{"compound": "hexagonal B4AsP3", "space_group": "P63mc, No. 186", "method": "r²SCAN+D3(BJ)", "remark": "doubtful: it includes the strain energy of another functional's geometry", "ΔH_mix relative to BP (P63mc) and BAs (P63mc) [meV atom⁻¹]": 6.179}
{"compound": "cubic ZnPd2Cu", "space_group": "Fm-3m, No. 225", "system": "+0.8% biaxial strain in the (110) plane", "method": "CHGNet 0.3.0 (machine-learned potential)", "volume [A^3/atom]": 14.2}